DFT results

harmonic transition-state theory on r²SCAN+rVV10//rev-vdW-DF2 gives the splitting of CH3C(CH2)CH3* into CH3CCH3* and CH2* on the tetragonal WSi2(112) surface with silicon as the outermost layer (remark: the same calculation in rev-vdW-DF2 missed its lab check on barriers) a log10 of the forward rate constant in s⁻¹ at 200 °C of -3.7, a log10 of the forward rate constant in s⁻¹ at 300 °C of -0.7, a log10 of the forward rate constant in s⁻¹ at 400 °C of 1.5 and a base-10 logarithm of the reactive sticking coefficient at 300 °C of -6.6.